Computed values

4H-silicon carbide in #186, substitutional W impurity at the Si site (WSi), 4H polytype, charge +1, spin 1/2, on the quasi-cubic site of Si, about Cs symmetry, nucleus: Si with 4 C at 1.88 to 1.89 Å, 3.18 Å from the atom with the most spin
functional: HSE
remark: the isotropic part lacks core polarization
isotropic ²⁹Si hyperfine coupling a: -60.3 MHz
axial ²⁹Si hyperfine coupling b (A∥ = a + 2b): -4.23 MHz

β-silicon nitride, vacancy–Ti complex (VN–TiSi), charge -2, spin 1/2, on the N site with 3 Si at a mean 1.74 Å, about Cs symmetry, nucleus: Si with 4 N at 1.67 to 1.75 Å, 3.02 Å from the atom with the most spin
functional: PBEsol on HSE06 geometries
remark: the isotropic part lacks core polarization
isotropic ²⁹Si hyperfine coupling a: -14.6 MHz
axial ²⁹Si hyperfine coupling b (A∥ = a + 2b): -1.70 MHz

Si2N2O in Cmc21, O on N's site next to a vacancy of N, charge +1, spin 1/2, about C1 symmetry, nucleus: Si with 1 O at 1.62 Å and 3 N at 1.71 to 1.73 Å, 3.0 Å from the atom with the most spin
functional: r2SCAN on HSE06 geometries
remark: this charge is never the stable one; the isotropic part lacks core polarization
isotropic ²⁹Si hyperfine coupling a: -20.4 MHz
axial ²⁹Si hyperfine coupling b (A∥ = a + 2b): -1.62 MHz

diamond cubic Si in Fd-3m, Ni on Si's site, charge -2, spin 1, about C3v symmetry, nucleus: Si with 4 Si at 2.36 to 2.37 Å, 3.8 Å from the atom with the most spin, mean of 6 alike
functional: DD-PBE0 on HSE06 geometries
remark: the isotropic part lacks core polarization
isotropic ²⁹Si hyperfine coupling a: -15.2 MHz
axial ²⁹Si hyperfine coupling b (A∥ = a + 2b): -1.72 MHz

alpha-quartz silica, Mg–B complex (MgSi–BSi), charge -2, spin 1/2, about C1 symmetry, nucleus: Si with 4 O at 1.59 to 1.62 Å, 3.48 Å from the atom with the most spin
functional: HSE
remark: the isotropic part lacks core polarization
isotropic ²⁹Si hyperfine coupling a: 1.59 MHz
axial ²⁹Si hyperfine coupling b (A∥ = a + 2b): -0.45 MHz

tetragonal hafnium silicate (HfSiO₄) in #141, vacancy on the Hf sublattice (VHf), charge +2, spin 1, about C2 symmetry, nucleus: Si with 4 O at 1.60 to 1.70 Å, 1.7 Å from the atom with the most spin, mean of 2 alike
functional: DD-PBE0 on HSE06 geometries
remark: the state is in doubt; the isotropic part lacks core polarization
isotropic ²⁹Si hyperfine coupling a: 15.9 MHz
axial ²⁹Si hyperfine coupling b (A∥ = a + 2b): -0.56 MHz